MnBiS₂Cl(010) surface (No. 62), 7.7 Å thin film by DFT (LDA) (remark: not the ground state) -> computed band gap 0.81 eV
LaNiRhSn2 (P4/nmm), (100) surface, 6.6 Å film by hybrid DFT (HSE06) -> computed band gap 0.00 eV
CaPt2Ga2 (P4/nmm), (100) surface, 4.1 Å film by hybrid DFT (HSE06) -> computed band gap 0.00 eV
NbSn₃S₈ (No. 10), freestanding sheet, 1 layer thick by HSE06+D3(BJ) -> computed band gap 0.00 eV
La₈Al₂Ge(010) surface (No. 12), 7.8 Å thin film by hybrid DFT (HSE06) -> computed band gap 0.00 eV
ScNiSn (F-43m), (110) surface, 6.5 Å film by DFT (LDA) -> computed band gap 0.00 eV
CrPd₈(100) surface (No. 139), 16.4 Å thin film by hybrid DFT (HSE06) (remark: not the ground state) -> computed band gap 0.00 eV
La4YSn3 (I4/mcm), (101) surface, 11.1 Å film by HISS -> computed band gap 0.00 eV